Computed values

The point defect Ga_Si in GeSi2O6 (C2) (1-in-8 replacement) was studied in r2SCAN meta-GGA (remark: doubtful: it includes the strain energy of another functional's geometry), where its substitution energy equals 6.11 eV.
Within DFT (PBE), the point defect Ga_Si (site 4 of 4) in SiO2 (silicon(IV) oxide) (P1) (1-in-8 replacement) is found to have a substitution energy of 5.55 eV.
Zn substituting for Ga in Ti2Ga (P63/mmc) (1 in 12) was studied in DFT (PBE), where its substitution energy equals 0.91 eV.
Within DFT (PBEsol), the point defect As_P in zinc-blende aluminum monophosphide (F-43m) (1-in-16 replacement) is found to have a substitution energy of 0.32 eV.
P substituting for Se (next to 3 Mo) in TaMoS2Se2 (R3m) (1 in 8) was studied in MACE-MPA-0 (machine-learned potential) (remark: doubtful: it includes the strain energy of another functional's geometry), where its substitution energy equals 1.10 eV.
The point defect Bi_Ge in SiGe (P-6m2) (doped at 1 in 18, biaxially strained by +0.8% in the (0001) plane) was studied in DFT (PBE) (remark: doubtful: it includes the strain energy of another functional's geometry), where its substitution energy equals 1.53 eV.
Within PBE+D3(BJ), the point defect Te_S (next to 3 Mo) in MoWS2Se2 (P3m1) (1-in-8 replacement) is found to have a substitution energy of 1.13 eV.
Within r2SCAN meta-GGA, a vanadium substitutional on Ti (site 2 of 2) in TaTi2HfSi8 (Pm) (1-in-4 replacement) is found to have a substitution energy of 1.12 eV.
Within PBE+D3(BJ), the point defect Se_Sb in zinc-blende gallium(III) antimonide (F-43m) (1-in-16 replacement) (remark: doubtful: it includes the strain energy of another functional's geometry) is found to have a substitution energy of -0.05 eV.
V substituting for W (next to 6 S) in WSSe (P-6m2) (1 in 8) was studied in DFT-LDA (remark: doubtful: it includes the strain energy of another functional's geometry), where its substitution energy equals -0.26 eV.
The point defect Sc_Lu in LaLuO3 (lanthanum lutetium oxide) (P3m1) (1-in-6 replacement) was studied in MACE-MPA-0 (machine-learned potential), where its substitution energy equals 0.50 eV.
Within r2SCAN meta-GGA, the point defect Ge_Ga in Ga2Th (I4_1/amd) (doped at 1 in 20, biaxially strained by +1.6% in the (001) plane) (remark: doubtful) is found to have a substitution energy of 0.34 eV.
The point defect N_S in Al2SeS (P-6m2) (1-in-8 replacement) was studied in PBE+D3(BJ), where its substitution energy equals 1.62 eV.
The point defect Hg_Ga in GaInCu2Se4 (I-4) (1-in-4 replacement) was studied in DFT (PBEsol) (remark: doubtful: it includes the strain energy of another functional's geometry), where its substitution energy equals 1.08 eV.
The point defect Zn_Ga in luzonite-type InGa3P4 (1-in-12 replacement) was studied in PBE+D4 (remark: doubtful: it includes the strain energy of another functional's geometry), where its substitution energy equals 0.80 eV.
The point defect Sn_Sc (next to 4 S and 2 Se) in a sheet of Sc4S3Se3 (1-in-8 replacement) was studied in MACE-MPA-0 (machine-learned potential), where its substitution energy equals 3.50 eV.
The point defect O_N (site 2 of 3) in TiZrHfN3 (C2) (1-in-15 replacement) was studied in DFT (PBEsol), where its substitution energy equals -1.53 eV.
Within r2SCAN meta-GGA, the point defect Ge_In (site 2 of 3) in a sheet of GaIn5S6 (1-in-15 replacement) (remark: doubtful) is found to have a substitution energy of 2.03 eV.
Within r2SCAN+D3(BJ), the point defect Cl_Se (site 2 of 5) in Sn2Hf2S3Se5 (Pm) (1-in-10 replacement) (remark: doubtful) is found to have a substitution energy of -1.22 eV.
Within DFT-LDA, the point defect O_P (next to 2 Al and 2 Ga) in Ga2AlP2As (Imm2) (1-in-10 replacement) (remark: doubtful: it includes the strain energy of another functional's geometry) is found to have a substitution energy of -1.44 eV.
The point defect N_C (site 5 of 5) in Hf2Si3C5 (P3m1) (1-in-15 replacement) was studied in DFT (PBE) (remark: doubtful: it includes the strain energy of another functional's geometry), where its substitution energy equals -0.66 eV.
Within r2SCAN+rVV10, N substituting for C in TiNbC2 (R-3m) (1 in 14) (remark: doubtful: it includes the strain energy of another functional's geometry) is found to have a substitution energy of -1.64 eV.
O substituting for N (site 2 of 4) in Ge3Si3N8 (C2) (1 in 16) was studied in DFT (PBE) (remark: doubtful: it includes the strain energy of another functional's geometry), where its substitution energy equals -0.74 eV.
Within PET-OMat-S (machine-learned potential), the point defect I_Se (site 1 of 2) in β-NaFeO2-type lithium gallium diselenide (1-in-16 replacement) is found to have a substitution energy of 0.77 eV.